Simulation summary

crystal; space group; system; method; remark; result
In-Ga-O in the amorphous phase (In:Ga at. ratio 1:5); -; "O atom (bonded to 3 Ga; 2.70 Å from the defect) at interstitial H (charge +1; as a hydroxyl; nearest metals Ga at 2.3 Å, Ga at 2.6 Å, Ga at 2.6 Å, Ga at 2.7 Å and Ga at 2.9 Å)"; HSE06 on r2SCAN geometries; "such values missed their lab check; a learned potential made the glass"; ¹⁷O quadrupole coupling constant (C_Q) 5.38 MHz
hafnium monocarbide; Fm-3m; interstitial Cu diffusion; RPBE on r2SCAN geometries; not checked against measurements; "Em (3D) 1.39 eV; dissolution energy of Cu at the rate-limiting saddle point (reference: bulk copper) 6.89 eV"
Si(100)-p(2×2) (clean, buckled dimers); -; "O atom (in CO; bonded to C) of reacted Mo(CO)6 (split into C5MoO5 (on Si) and CO (on Si)), adsorbed at a surface density of 0.85 × 10¹⁴ per cm²"; PBEsol ΔSCF on r2SCAN+rVV10 geometries; "not checked against measurements; other products may be lower; less sure, as electrons probably drifted into a level that the hole pulls down"; core-level O 1s binding-energy shift (relative to O bonded to C in gaseous hexacarbonylmolybdenum) -1.47 eV
gaseous SiF(OSiH3); -; name: fluoro(siloxo)silicon; binary-encounter-Bethe (BEB) theory on Hartree-Fock orbitals with an ωB97M-V threshold; not checked against measurements; "total electron-impact ionization cross section Q_ion(12 eV) 0.252 Å²; total electron-impact ionization cross section Q_ion(15 eV) 1.01 Å²; total electron-impact ionization cross section Q_ion(20 eV) 2.73 Å²; total electron-impact ionization cross section Q_ion(30 eV) 5.62 Å²; total electron-impact ionization cross section Q_ion(50 eV) 7.99 Å²; total electron-impact ionization cross section Q_ion(70 eV) 8.59 Å²"